Computed values

Calculations on the 24 In atoms in InGaZnO4 in a low-density amorphous state at 5.53 g/cm³ (defect-free quenched configuration #7) with LAK on r2SCAN geometries (remark: such values missed their lab check, which had only other elements; a learned potential made the glass) yield an average magnitude of the ¹¹⁵In quadrupole coupling constant C_Q over all In atoms of 217 MHz, a site-averaged magnitude of the ¹¹⁵In NMR quadrupolar coupling C_Q (15 sites with 5 O in the first coordination shell) of 231 MHz and a site-averaged magnitude of the ¹¹⁵In NMR quadrupolar coupling C_Q (8 sites with 6 O in the first coordination shell) of 177 MHz.

With transition-state theory on rev-vdW-DF2//r2SCAN+rVV10, we obtain for tetrakis(dimethylamido)hafnium adsorbed on a full inhibitor layer of benzotriazole (bound by benzotriazole → C6H5N3*; 2.0 per nm²), less one molecule per cell, on clean (110) facet of W (surface cell area 1.48 nm²) (remark: not checked against measurements; with estimated vibrations) an E_a(molecular desorption, 250 °C) in the Arrhenius rate law of 1.91 eV, a base-10 logarithm of the rate constant for desorption of the intact molecule in s⁻¹ at 150 °C of 1.0, a base-10 logarithm of the rate constant for desorption of the intact molecule in s⁻¹ at 250 °C of 5.3 and a base-10 logarithm of the rate constant for desorption of the intact molecule in s⁻¹ at 350 °C of 8.2.

With r2SCAN-D4/SMD//B3LYP-D4, we obtain for aqueous Si-N bond scission in Si(NH2)2F-NHSiH3 (a cluster representing silicon nitride) by H3PO4 in the presence of H3O⁺ (3 additional explicit water molecules, 1 M preassociated etchant, associative pathway) (remark: this method missed its lab check; probably overstates the barrier, as another protonated group would leave first; ωB97M-V's Si-N barriers are far below those from measured etch rates) a Gibbs energy of activation at 25 °C taken as the largest increase from the reactants or any preceding minimum of 48.9 kJ mol⁻¹ and a per-bond log10 TST rate (rate in s⁻¹) for 1 M preassociated etchant at T = 25 °C of 4.2.

Calculations on (Mg, W)-codoped w-AlN with Mg on 25% and W on 8.33% of cation sites (zero pressure, one Al32Mg12W4N48 SQS, single-domain state) with DFT (LDA) (remark: the same calculation in r2SCAN+rVV10 missed its lab check; the gap is narrow, which makes responses unsure) yield a d33 of 13.6 pm/V, a d31 of -5.0 pm/V, a d15 of -3.7 pm/V and a clamped-film piezoelectric coefficient d33,f along c of 8.93 pm/V.

Calculations on the gas-phase reaction Al(hfac)(CH3)2 → Al(hfac)(CH2) + CH4 (hfac: hexafluoroacetylacetonate) with ωB97M(2)//PBE0-D3(BJ) (remark: not checked against measurements; a ground state's spin is unsure) yield a heat of reaction, ΔH, at 298 K of 245.2 kJ mol⁻¹.

With ωB97M-V//ωB97X-D3(BJ), we obtain for the gas-phase ion-pair formation e⁻ + Al(EtCp)Me → Al(EtCp)⁺ + CH3⁻ + e⁻ (remark: not checked against measurements) a thermodynamic threshold (T = 0 K) of 8.41 eV.

With DFT-r2SCAN, we obtain for volume diffusion of sulfur in copper (remark: this method missed its lab check) a diffusion activation energy Q, including any defect formation of 1.47 eV.

Calculations on the Si-C bond-breaking step in wet etching of low-k SiCOH (modeled by the Si(OH)F2-CH3 cluster) by aqueous HF2⁻ (extra explicit waters: 3, etchant: 1 M, mechanism: associative) with PBE0-D3(BJ)/SMD//B3LYP-D4 (remark: this method missed its lab check; B3LYP-D4 and ωB97M-V disagree, so the saddle may be misplaced) yield a Gibbs energy of activation at 25 °C taken as the largest increase from the reactants or any preceding minimum of 128.2 kJ mol⁻¹ and a decadic logarithm of the Eyring–Polanyi rate per bond in s⁻¹ at 25 °C with etchant at 1 mol dm⁻³ of -9.7.

With LDA on rescaled PBEsol geometries, we obtain for the ledge along [1-10] on the (110)-oriented surface of nickel monoaluminide (NiAl) [Pm-3m, #221] (one-layer step without reconstruction, taken from a (3 3 -1) vicinal with 8.6 Å terraces, most stable PBEsol edge at the centre of the chemical potential window, lowest coordination at Al (CN 7), 0.5 more Al per period along the step than bulk and terraces account for) (remark: such dipoles came out smaller than the few measured ones) a step dipole per period along the edge (positive values lower the work function) of 0.223 D.

Calculations on the reaction O-H* + ZnEt2 → O-ZnEt* + C2H6 (ZnEt2 = diethylzinc) at a full inhibitor layer of (dimethylamino)trimethylsilane (bound by SiMe3(NMe2) + H* → SiC3H9* + C2H7N; 2.8 per nm²), less one molecule per cell, on amorphous SiO2 with 4.1 OH per nm² (1.45 nm² cell) with rev-vdW-DF2//r2SCAN+rVV10 (remark: not checked against measurements; one patch of a glass that a learned potential made; the slab has a lower form) yield a transition-state energy relative to the separated reactants of 0.33 eV, an activation energy from the adsorbed state of 0.96 eV, a reaction energy from the separated reactants to the adsorbed products of -1.45 eV and an overall reaction energy, separated reactants to separated products of -1.19 eV.

With RPBE-D3//r2SCAN+rVV10, we obtain for MoO2Cl2 adsorbed on Ge(100)-(2×1), with one H on each dimer atom (coverage 0.78 per nm², intact) (remark: not checked against measurements; at best metastable, as a reacted form is lower in r2SCAN+rVV10) an E_ad (negative values indicate attraction to the surface) of -0.50 eV.

With RPBE, we obtain for nickel on the titanium site in titanium nitride (TiN) (remark: not checked against measurements) a V_rel of 1.2 Å3, a slope of the defect formation energy versus biaxial strain in the (001) plane (tensile positive) of -30 meV/% and a strain derivative of the defect formation energy under uniaxial tension along [100] of -12 meV/%.

Calculations on SiHOC(CH3)(CHC(CH3)(O))(a) → SiOC(CH3)(CHC(CH3)(O))(a) + H(a) on iridium(111) with rev-vdW-DF2 yield a d_TS(Si-H), breaking bond of 1.60 Å, a ν‡ (magnitude of the imaginary frequency, fixed slab) of 487 cm-1, a total net Bader charge of the adsorbed species in the TS geometry of 0.69 e and a ΔZPE‡ (forward) of -0.08 eV.

With LAK on r2SCAN geometries, we obtain for a Ga atom (bonded to 5 O; 2.86 Å from the defect) at interstitial H (charge -1; as H on metal; nearest metals In at 1.8 Å, Ga at 2.3 Å, Ga at 2.9 Å, In at 3.0 Å and Ga at 3.2 Å) in a-InGaO (In:Ga = 1:1) (remark: such values missed their lab check; a learned potential made the glass; usually not the lowest form at this charge) a ⁷¹Ga C_Q of 11.5 MHz.

With harmonic transition-state theory on RPBE//rev-vdW-DF2, we obtain for the reaction SiClF2* → SiF2* + Cl* on Si-terminated IrSi(011) (axes b < a < c) a decadic logarithm of the forward rate coefficient in s⁻¹ at 200 °C of 11.8, a decadic logarithm of the forward rate coefficient in s⁻¹ at 300 °C of 11.9, a decadic logarithm of the forward rate coefficient in s⁻¹ at 400 °C of 12.0 and a log10 of the backward rate constant in site⁻¹ s⁻¹ at 300 °C and unit coverages of 6.6.

Calculations on the reaction SiCl2(a) → SiCl(a) + Cl(a) on PtSi(011), Si termination, b < a < c axis convention with harmonic transition-state theory on RPBE//rev-vdW-DF2 yield a decadic logarithm of the forward rate coefficient in s⁻¹ at 200 °C of 7.9, a decadic logarithm of the forward rate coefficient in s⁻¹ at 300 °C of 8.7, a decadic logarithm of the forward rate coefficient in s⁻¹ at 400 °C of 9.3, a log10 of the backward rate constant in site⁻¹ s⁻¹ at 300 °C and unit coverages of 4.0 and a log10 of the fraction of gas-phase collisions with the surface that lead to reaction at 300 °C of 0.0.

With transition-state theory on ωB97M-V//r2SCAN+rVV10, we obtain for the reaction MoO2Cl* + H2 → (MoO2Cl·H2)* (with its H-H bond parted) on hydroxylated monoclinic ZrO2(-111), with 4.5 bridging OH per nm², carrying the product of O-H* + MoO2Cl2 → O-MoO2Cl* + HCl (surface cell area 1.33 nm², p = 10 Pa) (remark: not checked against measurements; a structure isn't fully relaxed; the precursor's own reaction is doubtful; the product can fall back, so it assumes a further step that takes 1 s; with estimated vibrations) a log10 of the net rate per site in s⁻¹ at 150 °C, ignoring competing reactions of -18.8, a log10 of the net rate per site in s⁻¹ at 250 °C, ignoring competing reactions of -14.7, a log10 of the net rate per site in s⁻¹ at 350 °C, ignoring competing reactions of -11.9 and a log10 of the net rate per site in s⁻¹ at 450 °C, ignoring competing reactions of -9.9.

Calculations on the reaction Ga* + 3 F* + 3 HCl(g) → Ga vacancy + GaCl3(g) + 3 HF(g) at a top Ga atom (originally bonded to 3 F and 2 O) on fluorinated β-Ga2O3(010), θ(F) = 11.6 nm⁻² (1.37 nm² supercell) with RPBE//r2SCAN+rVV10 (remark: r2SCAN+rVV10 missed its lab check on which materials etch; the surface is metastable, as it has a lower form) yield a ΔE_rxn per atom removed (overall reaction) of 1.13 eV.

Calculations on the initial uptake of MoOCl4 after the inhibitor pyridine (100 Pa; a layer with a one-molecule gap in each cell wherever it stays) on bare TiN(100) vs. amorphous Al2O3 (7.2 OH nm⁻²) (at 10 Pa precursor) with transition-state theory on r2SCAN+rVV10 (no better than guessing on published processes) (remark: this method missed its lab check on sticking probabilities; first steps on ideal surfaces, not a film's selectivity; one patch of a glass that a learned potential made; the limits are for a further step that takes 1 s or no time; the slab has a lower form; this approach missed its lab check on selectivity; uptake on TiN(100) may be too high) yield a log₁₀ of uptake rate on TiN(100) over Al2O3 (lower limit, 550 °C) of -2.4 and an upper estimate of the log10 relative uptake rate, TiN (100) versus Al2O3, at 550 °C of 0.0.

With DFT-r2SCAN, we obtain for an H atom (of a hydroxyl; nearest O at 0.991 and 1.81 Å; its O has Zn at 2.04 Å (which has 5 O), Zn at 2.05 Å (4 O), In at 2.14 Å (5 O)) at interstitial H (charge +1; as a hydroxyl; nearest metals In at 2.5 Å, Zn at 2.5 Å, Zn at 2.5 Å, Zn at 2.7 Å and In at 2.8 Å) in amorphous InGaZnO_x (In/Ga/Zn molar ratio 1/1/4) (remark: such values missed their lab check, which had only other elements; a learned potential made the glass; includes a lasting rearrangement of the glass) a ²H QCC (C_Q) of 0.216 MHz and an electric field gradient asymmetry parameter of 0.08.

With r2SCAN on HSE06 geometries, we obtain for a missing oxygen atom in bixbyite yttrium oxide (q = +1, S = 1/2, approximately C1 symmetry) a combined contribution of all oxygen atoms to the net spin magnetisation of 0.27 electrons and a combined contribution of all yttrium atoms to the net spin magnetisation of 0.73 electrons.

With DFT-HSE06, we obtain for an N vacancy near the interface of Si3N4 on polar GaN surfaces (3.9 Å into the GaN from interface 1, the Ga face, (0001), of GaN against Si3N4, total charge +2, reaction: H in the N vacancy → the vacancy + H on a nearby anion) (remark: one path at one site in one model; a higher saddle may be missing; the products have a lower arrangement; not checked against measurements) an E_TS − E_FS of 1.11 eV.

Calculations on an O atom (bonded to 3 In; to 4 In without the defect; 3.67 Å from the defect) at an O vacancy (charge 0; the missing O was bonded to 4 In; nearest metals In at 1.7 Å, In at 1.9 Å, In at 2.4 Å, In at 2.7 Å and In at 3.5 Å) in amorphous InGaZnO_x (In/Ga/Zn molar ratio 4/1/1) with HSE06 on r2SCAN geometries (remark: such values missed their lab check; a learned potential made the glass) yield a NQCC C_Q for ¹⁷O of 2.55 MHz.

With r2SCAN ΔSCF on r2SCAN+rVV10 geometries, we obtain for a surface Si atom (bonded to 2 H and 2 Si; 0.1 Å above the adsorbate-free surface's top heavy atom) beside reacted AlHMe2 (inserted into a surface Si-Si bond) on (2×1)-reconstructed Si(100) surface with each dimer atom capped by one H (at a coverage of 0.85/nm²) (remark: its lab check passed, but had no case like this; other products may be lower) a Si 2p3/2 core-electron binding energy (CEBE) from the adsorbate-free substrate's vacuum level on a scale anchored to one measured line of 104.77 eV, a binding energy offset of the silicon 2p3/2 photoemission peak from the substrate's own peak of 0.92 eV, an initial-state contribution to the Si 2p3/2 core-level shift relative to the substrate peak of 0.48 eV and a Si 2p3/2 core-level shift from the substrate line (final-state part only) of 0.44 eV.